DFT results

a fit to the RPA's screening (on r²SCAN's bands) predicts that hexagonal Ca₃N₂ [#194] has an inverse range of the screening of 1.26 Å⁻¹. a fit to the RPA's screening (on r²SCAN's bands) gives monoclinic AlPO₄ [#9] an inverse range of the screening of 1.32 Å⁻¹. a fit to the RPA's screening (on r²SCAN's bands) predicts that perovskite MgGeO₃ [#62] has an inverse range of the screening of 1.48 Å⁻¹. a fit to the RPA's screening (on r²SCAN's bands) gives orthorhombic Ba₂SrCa₂(BO₃)₃Cl [#20] an inverse range of the screening of 1.37 Å⁻¹. a fit to the RPA's screening (on r²SCAN's bands) gives tetragonal MgS [#131] an inverse range of the screening of 1.17 Å⁻¹. a fit to the RPA's screening (on r²SCAN's bands) gives HgCdSe2 [Pna21] an inverse range of the screening of 1.15 Å⁻¹. a fit to the RPA's screening (on r²SCAN's bands) gives Bi2O3 [Fdd2] an inverse range of the screening of 1.27 Å⁻¹. a fit to the RPA's screening (on r²SCAN's bands) predicts that orthorhombic Ba₅(BO₃)₃Cl [#20] has an inverse range of the screening of 1.35 Å⁻¹. a fit to the RPA's screening (on r²SCAN's bands) gives trigonal Zn₂Ti₃O₈ [#143] an inverse range of the screening of 1.33 Å⁻¹.